Simulation summary

At the PBEsol level, B1 LiCl shows a conduction-band effective mass of 0.46 m0.
At the WC level, cubic BAs (space group F-43m) (+1.5% biaxial strain in the (001) plane) shows a conduction-band effective mass of 0.30 m0.
At the r²SCAN level, 3C-GaP (at 1 GPa) shows a conduction-band effective mass of 0.30 m0. Experiment gives GaP (F-43m) an electron mass of 0.25 m_e (n-type, cyclotron mass, B along [100], pulsed-field cyclotron resonance).
According to GLLB-SC, zinc-blende BN (-1% biaxial strain in the (110) plane) has a conduction-band effective mass of 0.39 m0.
According to PBEsol+D3, rutile MgF2 (space group P4_2/mnm) (-1% uniaxial strain along [001]) has a conduction-band effective mass of 0.52 m0.
At the LDA (VWN) level, hexagonal LiBaAs (space group P-6m2) (at 1.5 GPa) shows a conduction-band effective mass of 0.12 m0.
At the PBEsol level, 6H-SiC shows a conduction-band effective mass of 0.49 m0. Measurements on SiC (P63mc) find an electron mass of 0.69 m_e (6H).
At the revPBE+D3(BJ) level, tetragonal Al3PSb2 (space group I-4m2) (+3.38% shear strain between [001] and [100]) shows a conduction-band effective mass of 0.17 m0.
At the PBEsol level, trigonal ScAlN2 (space group P3m1) (remark: doubtful) shows a conduction-band effective mass of 0.81 m0.
According to optB88-vdW, cubic Rb4IBr3 (space group Pm-3m) has a conduction-band effective mass of 0.36 m0.
At the PBE+D4 level, cubic CsRb3H4 (space group Pm-3m) shows a conduction-band effective mass of 0.48 m0.
According to r²SCAN, rock-salt PbSe (space group Fm-3m) (+3.6% uniaxial strain along [001]) has a conduction-band effective mass of 0.15 m0. When unstrained PbSe (Fm-3m) is measured, the electron mass is 0.07 m_e (300 K).
According to LDA, NaSbF6 (space group Fm-3m) (at 1.5 GPa) has a conduction-band effective mass of 0.82 m0.
At the PBEsol+D3 level, cubic NaI (space group Fm-3m) shows a conduction-band effective mass of 0.26 m0.
At the PBEsol level, rock-salt MgO (-1.6% uniaxial strain along [001]) shows a conduction-band effective mass of 0.35 m0.
At the LAK level, luzonite-type InGa3P4 shows a conduction-band effective mass of 0.15 m0.